DFT results

At the HSE06 level, Ag2BiCuO4 in P1 shows a calculated minimum direct band gap of 1.21 eV and a calculated band gap in the presence of spin-orbit coupling of 0.76 eV. At the HSE06 level, SrLuCuSe3 in Cmcm shows a calculated minimum direct band gap of 2.18 eV and a calculated band gap in the presence of spin-orbit coupling of 1.83 eV. At the HSE06 level, Sr2LuNbO6 in P21/c shows a calculated minimum direct band gap of 4.88 eV. At the HSE06 level, Mg5HgO6 in C2/m shows a calculated minimum direct band gap of 3.44 eV.